crystal, space group, theory, remark, calculated optical absorption onset relative to Eg [eV], photon energy at which the direct absorption coefficient reaches 10 μm⁻¹ [eV], direct optical absorption coefficient α at λ = 589 nm [per μm], ideal solar conversion efficiency of a 0.5 micron thick PV cell without phonon-assisted absorption [%]
Na2Zn2O3, P21/c, r2SCAN shifted to the HSE06 gap, -, 0.05, 3.57, 0.00, 7.4
K3OsBr2F6, "C2/m, no. 12", r2SCAN shifted to the HSE06 gap, -, 0.10, 5.74, 0.24, 11.4
lutetium magnesium chromium sulfide Lu3Mg2CrS8, "R-3m, no. 166", r2SCAN shifted to the HSE06 gap, -, 0.34, 3.09, 0.00, 6.6
lead lanthanum iodide PbLa2I2, "P-3m1, no. 164", r2SCAN shifted to the HSE06 gap + SOC, -, 0.39, 0.73, 20, 0.7
Y2NiRhO6, C2/m, r2SCAN+U shifted to the HSE06 gap, -, 0.07, 1.62, 26, 28.8
PuIBrF, "R3m, no. 160", r2SCAN+rVV10 shifted to the HSE06 gap, -, 0.04, 2.88, 0.00, 7.4
yttrium osmium bromide Y4OsBr4, "C2/c, no. 15", r2SCAN+rVV10 shifted to the HSE06 gap, -, 0.20, 1.87, 16, 28.1
LiLaPaN3, Cmcm, r2SCAN shifted to the HSE06 gap, -, 0.50, 3.31, 0.00, 7.7
N2SeS2O2, "C2/c, no. 15", r2SCAN+rVV10 shifted to the HSE06 gap, -, 0.04, 2.43, 0.00, 15.2
YAgHfS4, Imma, r2SCAN shifted to the HSE06 gap, -, 0.31, 3.31, 2.1, 19.3
Ag(AsF6)F, Pnma, r2SCAN shifted to the HSE06 gap, -, 0.07, 3.03, 0.00, 4.1
BaHgGeSe4, Ama2, r2SCAN+rVV10 shifted to the HSE06 gap, -, 0.52, 3.04, 0.00, 9.7
barium strontium iridium oxide Ba3SrIrO6, "R-3c, no. 167", r2SCAN shifted to the HSE06 gap, -, 0.12, 1.57, 0.26, 17.1
Ba4Sb2SiSe11, "Cmc2_1, no. 36", r2SCAN+rVV10 shifted to the HSE06 gap, -, 0.19, 2.41, 4.3, 21.9
MgV3O(PO4)3, "P2_1/m, no. 11", r2SCAN+U shifted to the HSE06 gap, -, 0.90, 5.14, 0.00, 4.2
SrNdCuSe2S, "Cmcm, no. 63", r2SCAN shifted to the HSE06 gap, 4f levels left out, 0.69, 3.40, 0.00, 9.9
cesium mercury bromide Cs6HgBr5, "C2/m, no. 12", r2SCAN+rVV10 shifted to the HSE06 gap, -, 0.03, 5.02, 4.0, 16.9
silver magnesium chloride AgMg3Cl8, "C2/m, no. 12", r2SCAN+rVV10 shifted to the HSE06 gap, -, 0.06, 1.53, 6.4, 29.6
Sm2DyErN4, P2/m, r2SCAN shifted to the HSE06 gap, 4f levels left out, 0.24, 1.10, 22, 20.9
bismuth diselenide, "C2/m, no. 12", r2SCAN shifted to the HSE06 gap + SOC, -, 0.33, 1.04, 39, 8.9
cesium magnesium antimonide CsMgSb, "P4/nmm, no. 129", r2SCAN+rVV10 shifted to the HSE06 gap, -, 0.64, 2.66, 1.6, 17.2
CsCmS4, P4/nbm, r2SCAN+rVV10 shifted to the HSE06 gap, -, 0.71, 3.26, 0.00, 5.1
Ca2LuRuO6, P21/c, r2SCAN shifted to the HSE06 gap, -, 0.43, 3.00, 0.00, 6.0
C20H8N2S4, P21, r2SCAN+rVV10 shifted to the HSE06 gap, -, 0.19, 2.70, 0.00, 8.9